Calculated properties

With PBEsol ΔSCF on r²SCAN+rVV10 geometries, we obtain for a surface Ru atom (bonded to 9 Ru, and to S of the adsorbate; 1.2 Å below the adsorbate-free surface's top heavy atom) beside intact adsorbed H2S on Ru(0001) with one hcp-bound O atom per four top-layer Ru atoms (2×2 periodicity) (surface coverage 0.99 nm⁻²) a core-level Ru 3d5/2 binding energy (from the Fermi level, calibrated to one measured line) of 279.69 eV and a core-level Ru 3d5/2 binding-energy shift (relative to the substrate's own line) of -0.31 eV.